Simulation summary

Calculations on the gas-phase reaction Sc(OMe)3 → Sc(OMe)2 + OMe with a collision-limit estimate on ωB97M(2)//PBE0-D3(BJ) (remark: not checked against measurements) yield a log10 of the upper-bound first-order rate constant (s⁻¹) in the high-pressure limit at 200 °C of -33.0, a log10 of the upper-bound first-order rate constant (s⁻¹) in the high-pressure limit at 300 °C of -23.9 and a log10 of the upper-bound first-order rate constant (s⁻¹) in the high-pressure limit at 400 °C of -17.6.
Calculations on gaseous PtCl(CO)2 (name: dicarbonylchloroplatinum) with G0W0@ωB97X-D3(BJ)//ωB97X-D3(BJ) (remark: not checked against measurements) yield a negative of the energy of occupied level 19 relative to vacuum, counted from the highest, degenerate levels grouped of 36.2 eV.
With transition-state theory on r²SCAN+rVV10, we obtain for the reaction O-H* + MoCl5 → O-MoCl4* + HCl (first ligand exchange) on hydroxylated monoclinic-phase HfO₂ (1̄11), OH site density 2.3 per nm² terminal plus 2.3 per nm² bridging (cell cross-section 1.31 nm² parallel to the surface) (remark: this method missed its lab check on barriers; a higher saddle may lie on the way; a lower path may exist; other bonds change too) a log10(k/s⁻¹) from the adsorbed state at 100 °C of -2.1, a log10(k/s⁻¹) from the adsorbed state at 200 °C of 1.2, a log10(k/s⁻¹) from the adsorbed state at 300 °C of 3.4 and a log10(k/s⁻¹) from the adsorbed state at 400 °C of 4.9.
Calculations on a C vacancy near the interface of SiO2 on 4H-SiC(11-20) (2.3 Å into the 4H-SiC from interface 1, at a site bonded to 4 Si) with HSE (remark: one site in one model; the carrier is trapped on other atoms nearby; involves a charge that breaks a bond of the interface's own; this method missed its lab check) yield an effective U for charge state +1 of 1.05 eV, an effective U for charge state 0 of 1.03 eV and an effective U for charge state -1 of 0.76 eV.
Calculations on Cd migration by the vacancy mechanism in zinc-blende ZnS (space group F-43m) (path: the lowest for long-range travel, on Zn's site, paired with a vacancy of Zn, charge -2) with r²SCAN (remark: a rival form or path lies close; not checked against measurements) yield a lowest principal component of the activation elastic dipole tensor, transition state minus the orientation average of the ground state (positive if the crystal expands) of -5.3 eV, a middle principal value of the elastic dipole difference between the transition state and the orientational average of the ground state, positive for expansion of -1.1 eV and a largest principal value of the saddle-point elastic dipole tensor relative to the orientationally averaged ground-state dipole tensor (positive for lattice expansion) of 2.3 eV.
With HSE06 on r²SCAN geometries, we obtain for a Zn atom (bonded to 4 O at 1.87 to 2.38 Å) in amorphous Ga-Zn-O with Ga:Zn = 1:5 (pristine structure from quench run 7) (remark: such values missed their lab check; a learned potential made the glass) a ⁶⁷Zn quadrupole coupling constant (C_Q) of 43.1 MHz.
Calculations on Zr(NEtMe)4 adsorbed on bare Pd(111) (adsorbed as the whole molecule, 0.61 per square nanometre) with r²SCAN+rVV10 (remark: this method missed its lab check) yield an E_ads (negative for stable adsorption) of -3.85 eV.
With r²SCAN+rVV10, we obtain for a C atom (in C10H9Ru; bonded to H, 2 C and Ru; one of 9 alike) of the adsorbed product of the step RuCp2 → C10H9Ru* + H* (RuCp2 dissociates at a C-H bond of a ring) on Pt(111)-(2×2)-O (θ = 1/4, fcc sites) (coverage = 0.94/nm2) (remark: the program warned about the relaxation's electronic state; the product may have lower forms) a C-H bond distance of 1.08 angstrom, a shortest C–C bond length of 1.41 angstrom, a d_max(C–C) of 1.43 angstrom, a C-Ru bond distance of 2.22 angstrom and a height along the surface normal, measured from the adsorbate-free slab's topmost heavy atom of 3.1 angstrom.
Calculations on an O atom (neighbours Ga at 1.88 Å (which has 4 O), Zn at 1.95 Å (4 O), Zn at 2.08 Å (4 O), Zn at 2.14 Å (4 O); 2.4 Å from the defect) at interstitial H (charge -1; as H on metal; nearest metals Zn at 1.6 Å, Zn at 1.8 Å, Ga at 3.1 Å, Ga at 3.1 Å and Zn at 3.3 Å) in amorphous Ga-Zn-O with Ga:Zn = 1:1 with r²SCAN ΔSCF (remark: not checked against measurements; a learned potential made the glass; usually not the lowest form at this charge; without the cell's charged background, about 0.2 eV higher per unit of positive charge) yield an O 1s core-level binding energy shift relative to the O average in the defect-free film of -0.45 eV.
Calculations on a Ga atom (neighbours O at 1.82, 1.84 and 1.85 Å; nearest metal In at 2.96 Å; 2.19 Å from the defect) at an O vacancy with one H 4.0 Å away (charge 0; as H on metal; the missing O was bonded to 2 In and 2 Ga; the metals nearest to the vacant site are In at 1.7 Å, Zn at 1.8 Å, Ga at 2.2 Å, Ga at 3.2 Å and Ga at 3.6 Å) in amorphous 2:3:1 indium-gallium-zinc oxide with LAK on r²SCAN geometries (remark: a learned potential made the glass; it may ionize in a larger cell; this form is never the stable one in HSE06) yield an atomic s spin population ρs in the PAW sphere of 0.033 electrons, a p component of the local spin magnetization in the PAW sphere of 0.054 electrons and a d spin density integrated over the atom's PAW sphere of 0.020 electrons.
With HSE06 on r²SCAN geometries, we obtain for a Ga atom (bonded to 4 O at 1.81 to 1.86 Å) in amorphous Ga-Zn-O with Ga:Zn = 2:1 (pristine structure from quench run 3) (remark: such values missed their lab check; a learned potential made the glass) a ⁷¹Ga NMR quadrupolar coupling parameter C_Q of -10.4 MHz.
With r²SCAN+rVV10 + harmonic transition-state theory on rescaled rev-vdW-DF2 geometries and vibrations, we obtain for outward migration of boron at Rh(110) (1.6 B nm⁻², initial state: lowest-energy site 2.15–4.3 Å deep, final state: lowest-energy site ≤ 2.15 Å deep) (remark: not checked against measurements) a rate constant at 200 °C expressed as log₁₀(k/s⁻¹) of -6.7, a rate constant at 300 °C expressed as log₁₀(k/s⁻¹) of -3.2 and a rate constant at 400 °C expressed as log₁₀(k/s⁻¹) of -0.8.
With r²SCAN with HSE06 band edges, we obtain for Ca_Ta in ferroelectric LiTaO₃ (space group R3c, No. 161) (remark: a further charge may be stable) a highest stable charge state of 1 e and a lower end of the stable charge-state range of -3 e.
With HSE06 on r²SCAN+rVV10 geometries, we obtain for Ruddlesden-Popper Sr4Ti3O10 with 1 Ba for Sr in 2 formula units (stress-free, space group Amm2) (remark: not checked against measurements) a calculated bandgap energy of 3.36 eV.
Calculations on copper at the Σ5 (310)[001] symmetric tilt grain boundary in bcc tungsten (W substitutional site, 1.2 Å off the boundary plane, 1 solute/0.79 nm²) with r²SCAN (remark: this method missed its lab check) yield an energy change on moving the solute from a substitutional site in bulk W to the segregation site of -0.75 eV.
Calculations on the reaction SiH₃N(CH₃)₂* → N(CH₃)₂* + SiH₃* on Si-terminated tetragonal MoSi₂(112) precovered with 16.9 Si per nm² (1.24 nm² of surface per periodic cell) with harmonic transition-state theory on r²SCAN+rVV10//rev-vdW-DF2 (remark: the same calculation in rev-vdW-DF2 missed its lab check on clean surfaces' barriers; the surface itself rearranges; the layer has a lower arrangement that the search missed; the layer rearranges into a lower form than its reference; may be too fast, as any rise to the separated fragments isn't counted) yield a log10(kf/s⁻¹) at 200 °C of 7.3, a log10(kf/s⁻¹) at 300 °C of 8.2 and a log10(kf/s⁻¹) at 400 °C of 8.7.
Calculations on cation–anion codoped Pca2₁ ZrO₂ (Sc on 3.12% of cation sites, H on 1.56% of anion sites) (zero stress, one Zr₃₁ScO₆₃H SQS supercell, coherent switching, oxygen moving across the cation planes, Pbcm pathway) with GGA-PBEsol (remark: the same calculation in r2SCAN+rVV10 missed its lab check; real films switch at far lower fields) yield a theoretical intrinsic coercivity from the steepest slope of the polarization-reversal path, forward of 14.1 MV/cm and an intrinsic coercive field from the maximum slope of the switching path, backward of 14.1 MV/cm.
Calculations on an O atom (bonded to 2 Ga and 1 Zn; 1.67 Å from the defect) at interstitial H (charge -1; as a hydroxyl; nearest metals Ga at 2.4 Å, Ga at 2.6 Å, Zn at 2.6 Å, Ga at 2.7 Å and Zn at 2.9 Å) in amorphous Ga-Zn-O with Ga:Zn = 5:1 with LAK on r²SCAN geometries (remark: such values missed their lab check; a learned potential made the glass; metals trap two of the electrons; includes a lasting rearrangement of the glass; the sign means little, as η is near 1) yield a ¹⁷O NMR quadrupolar coupling parameter C_Q of -3.58 MHz.
Calculations on grain boundary diffusion of O along the Σ5 (210)[001] symmetric tilt grain boundary in fcc Ir with GGA-PBEsol (remark: the same calculation in r2SCAN missed its lab check) yield a relative stability of substitutional O (energy above the lowest-energy O state there) of 0.33 eV and an E(O_i) − E(most stable O state there) of 0.00 eV.
Calculations on gaseous Al(MeCp)Me (name: methyl(methylcyclopentadienyl)aluminium) with G0W0@ωB97X-D3(BJ)//ωB97X-D3(BJ) (remark: not checked against measurements) yield a negative of the energy of occupied level 19 relative to vacuum, counted from the highest, degenerate levels grouped of 24.1 eV and a negative of the energy of occupied level 20 relative to vacuum, counted from the highest, degenerate levels grouped of 27.3 eV.
Calculations on gaseous MoCl5(NiPr2)⁻ (doublet, anion of: pentachloro(diisopropylamido)molybdenum) with ωB97X-D3(BJ) yield a Hirshfeld atomic charge of Mo of 0.64 e, a lowest Hirshfeld (stockholder) charge at any one chlorine centre of -0.39 e, a highest Hirshfeld charge on any Cl atom of -0.27 e, a HPA charge on N(iPr)₂ of -0.19 e, a Hirshfeld spin density on Mo of 1.01 and a lowest integrated spin density on a single Cl atom (Hirshfeld partitioning) of 0.03.
With LC-ωPBE-D3(BJ)/SMD//B3LYP-D4, we obtain for the aqueous oxidation of the Ge-Ge bond of GeH3-GeH3 (a cluster model of germanium) by H2O2 with HCl (one-step oxidation by 1 molar preassociated etchant with 3 added explicit waters) (remark: this method missed its lab check) a Gibbs free energy of the reactant complex relative to the separated reactants at 25 °C of 26.6 kJ/mol, a relative Gibbs energy of the TS referenced to separated reactants (2 Ge-O bonds formed, Ge-Ge bond broken, O-O bond broken, H transferred, 25 °C) of 180.0 kJ/mol and a ΔG of the product complex vs. separated reactants (25 °C) of -339.8 kJ/mol.
Calculations on the band of the Si-O stretch of O bonded to Hf and Si (mixed with the Hf-O stretch of O bonded to Hf and Si; one mode per cell) at the reacting site before the step Hf-O-H* + InMe3 → Hf-O-InMe2* + CH4 (earlier: HfCl4 binds at O-H and loses Cl as HCl, then H2O replaces the grafted group's Cl with OH, releasing HCl (three times)) on α-cristobalite SiO₂(101) with a single-silanol density of 4.9 nm⁻² (cell covering 1.6 square nanometres) with rev-vdW-DF2 (remark: such values missed their lab check in r2SCAN+rVV10) yield a ν̃_harm of 1020 1/cm.
With r²SCAN+rVV10, we obtain for one Zr atom on free-standing monolayer 1T-PtSe2 with one Pt vacancy (remark: this method missed its lab check; may not be converged; the atom pulls one of the sheet's from its place) an ETS (through-sheet penetration, free atom = 0) of -6.12 eV, an energy change on moving one Zr atom from the bulk to the transition state for crossing the sheet of -0.16 eV and an energy difference between the penetration transition state and an adatom on the pristine sheet, positive if the transition state is higher of -2.52 eV.